At the DFT (r2SCAN) level, monoclinic LiP3O8 in C2/m shows a mean radius of the first coordination shell around the phosphorus site of 1.602 Å. At the DFT (r2SCAN) level, P2WO6 in C2/m shows a mean radius of the first coordination shell around the phosphorus site of 2.345 Å. At the DFT (r2SCAN) level, monoclinic ordered Sn1.5Si1.5P4 in Pm shows a mean radius of the first coordination shell around the phosphorus site of 2.318 Å.